DFT results

| compound | method | remark | result |
|---|---|---|---|
| isolated W adatom on Ta(110) whose top layer contains Pd at a fraction of 1/4 | transition-state theory on r2SCAN+rVV10 | not checked against measurements; the added element's arrangement is assumed; the prefactor is assumed, and may be tenfold off | rate per path of exchange with a surface atom (25 °C) 0.00010 s⁻¹; rate per path of exchange with a surface atom (100 °C) 0.21 s⁻¹; rate per path of exchange with a surface atom (250 °C) 1300 s⁻¹; rate per path of exchange with a surface atom (400 °C) 170000 s⁻¹ |
| Ru adatom on W(211) | transition-state theory on RPBE with PBEsol's prefactor | the same calculation in r2SCAN+rVV10 missed its lab check on barriers; the prefactor is assumed, and may be tenfold off | rate per path of exchange with a surface atom (25 °C) 5e-19 s⁻¹; rate per path of exchange with a surface atom (100 °C) 7.5e-13 s⁻¹; rate per path of exchange with a surface atom (250 °C) 8.2e-06 s⁻¹; rate per path of exchange with a surface atom (400 °C) 0.065 s⁻¹ |
| a single W adatom on Cu(100) with Al in a quarter of its top layer | transition-state theory on r2SCAN+rVV10 | not checked against measurements; the adatom is metastable, as it's lower once it enters or rearranges the surface; probably depends on the cell's size; functionals disagree on its spin; the added element's arrangement is assumed; the prefactor is assumed, and may be tenfold off | rate per path of exchange with a surface atom (25 °C) 8.5e+06 s⁻¹ |